Calculated properties

Q: What does DFT (PBE) give for fluorite-type lutetium dihydride (110) (film thickness 14.2 Å)?
A: The z_max − z_min of the slab's atomic positions is 12.65 angstrom and the closest atom–atom distance is 2.055 angstrom.